| Crystal | System | Method | Remark | Result |
|---|---|---|---|---|
| hydroxylated α-cristobalite SiO2(101) (single silanols, 4.9 OH/nm²) | band of the antisymmetric Hf-N stretch of N bonded to two C and Hf (mixed with the rock of CH3 bonded to N; symmetric N-C stretch of CH3 bonded to N; one mode per cell) at the reacting site after the step Zn-O-H* + Hf(NMe2)4 → Zn-O-Hf(NMe2)3* + HNMe2 (earlier: ZnMe2 binds at O-H and loses Me as CH4, then H2O replaces the grafted group's Me with OH, releasing CH4), A_cell = 1.6 nm² | r2SCAN+rVV10 | the product may have lower forms | d_avg of the bonds involved in the stretching mode 2.020 angstrom; axial component of the bond's Cartesian interatomic force constant 20.1 eV/Å²; assigned motion's contribution to the vibrational band 48 % |
| clean (0001) surface of ruthenium | band of the antisymmetric C-H stretch of CH3 bonded to C (4 modes per cell) at the reacting site before the step ZnEt* → Zn* + Et* (earlier: ZnEt2 dissociates at its bond to Et), A_cell = 1.0 nm² | PBEsol | - | d_avg of the bonds involved in the stretching mode 1.104 angstrom |
| hydroxylated α-Al2O3(0001) slab bearing 15.3 bridging OH per square nanometer of surface | band of the O-H stretch of hydrogen-bonded OH bonded to two Al and Ti (the higher in wavenumber of 2 such; one mode per cell) at the reacting site after the step O-SiMe3* + TiCl4 → O-TiCl3* + SiMe3Cl (earlier: SiMe3(NMe2) binds at O-H and loses NMe2 as HNMe2), A_cell = 1.4 nm² | r2SCAN+rVV10 | the product may have lower forms | d_avg of the bonds involved in the stretching mode 0.975 angstrom; axial component of the bond's Cartesian interatomic force constant 42.1 eV/Å²; H···O hydrogen bond distance 1.90 angstrom |
| clean (111) surface of iridium | band of the Mo-Cl stretch of Cl bonded to Mo (one mode per cell) at the reacting site before the step MoO2Cl* → MoO2* + Cl* (earlier: MoO2Cl2 dissociates at its bond to Cl), A_cell = 1.0 nm² | rev-vdW-DF2 | - | d_avg of the bonds involved in the stretching mode 2.261 angstrom |
| hydroxylated m-HfO2(-111) (2.3 terminal OH and 2.3 μ-OH per nm²) | band of the Al-C stretch of CH3 bonded to Al (mixed with the skeletal bend at Al bonded to two C and two O; rock of CH3 bonded to Al; one mode per cell) at the reacting site after the step O-H* + AlMe3 → O-AlMe2* + CH4, A_cell = 1.3 nm² | r2SCAN+rVV10 | the product may have lower forms | d_avg of the bonds involved in the stretching mode 1.953 angstrom; axial component of the bond's Cartesian interatomic force constant 12.3 eV/Å²; assigned motion's contribution to the vibrational band 36 % |
| NH2/H-terminated Si(100)-(2×1) (one of each per dimer, all NH2 on the same side of the dimer row) | band of the C-C stretch of CH3 bonded to C (mixed with the rock of CH3 bonded to C; the higher in wavenumber of 2 such; one mode per cell) at the reacting site after the step N-H* + Hf(NEtMe)4 → N-Hf(NEtMe)3* + HNEtMe, A_cell = 1.2 nm² | r2SCAN+rVV10 | the product may have lower forms | d_avg of the bonds involved in the stretching mode 1.529 angstrom; axial component of the bond's Cartesian interatomic force constant 16.7 eV/Å²; assigned motion's contribution to the vibrational band 33 % |
| clean (110) surface of molybdenum | band of the antisymmetric Mo-O stretch of O bonded to three Mo (the higher in wavenumber of 2 such; one mode per cell) at the reacting site after the step OMe* → O* + CH3* (earlier: OMe is adsorbed alone), A_cell = 1.1 nm² | rev-vdW-DF2 | the product may have lower forms | d_avg of the bonds involved in the stretching mode 2.049 angstrom |